Simulation summary

[RPBE//r2SCAN+rVV10] 4H-SiC(0001), with one H on each top Si atom, etch step (*C)3Si• + IF5(g) → (*C)3SiF + IF4(g) (the dangling bond taking F from IF5), 0.98 nm² cell (remark: not checked against measurements; on the hexagonally stacked one of this polytype's two terraces): pre-reaction adsorption energy (negative = favorable) = 0.07 eV, reaction energy from separated reactants to separated products = -2.63 eV, ΔE_rxn from isolated reactants to adsorbed products (before desorption) = -2.61 eV, desorption energy of the gas-phase product = -0.02 eV
[PBEsol at r2SCAN's lattice] AlN, B dopant on an Al site paired with an Y dopant on an Al site, charge 0, Cs symmetry, local vibrational mode: the 2nd highest of 3 (remark: may lie within the host's longitudinal optical band): harm. freq. = 935 cm-1
[LAK with a full core hole on r2SCAN geometries] amorphous Ga-Zn-O with Ga:Zn = 2:1, O atom (neighbours Ga at 1.89 Å (which has 4 O), Ga at 1.91 Å (4 O), Ga at 1.96 Å (5 O); 2.47 Å from the defect) at an O vacancy (charge +2; the missing O was bonded to 3 Ga; nearest metals Ga at 2.2 Å, Ga at 2.2 Å, Ga at 2.8 Å, Ga at 3.3 Å and Zn at 3.4 Å) (remark: such values missed their lab check; a learned potential made the glass; includes a lasting rearrangement of the glass): O K-edge XAS onset shift vs. the same atom in the defect-free structure = -0.33 eV, O K-edge NEXAFS centroid shift referenced to the same atom without the defect = -0.14 eV
[HSE06 on r2SCAN geometries] amorphous In-Ga-Zn-O (In:Ga:Zn = 4:1:1), O atom (bonded to 2 In and 1 Ga at 1.79 to 2.15 Å), quenched sample no. 6, free of defects (remark: such values missed their lab check; a learned potential made the glass): electric quadrupole coupling constant C_Q of the O-17 nucleus = 4.69 MHz